crystal & functional & interface energy [J m⁻²] \\
\hline
Si(111) contacted by Er$_{3}$Si$_{5}$ & DFT-r2SCAN & 0.359 \\
CdTe(110) contacted by TiAl & DFT-r2SCAN & 0.845 \\
Ge(100) contacted by Sr$_{5}$Ge$_{3}$ & DFT-r2SCAN & 0.0348 \\
InGaAs$_{2}$(110) contacted by Mo & DFT-r2SCAN & 1.29 \\
InAs(110) contacted by Pd$_{2}$Si & DFT-r2SCAN & 0.724 \\
In$_{2}$AsP(001) contacted by V & DFT-r2SCAN & -0.228 \\
Y3Si5 on SiGe(001) & DFT-r2SCAN & 0.659 \\
TiSi2 on CdSe(0001) & DFT-r2SCAN & 0.719 \\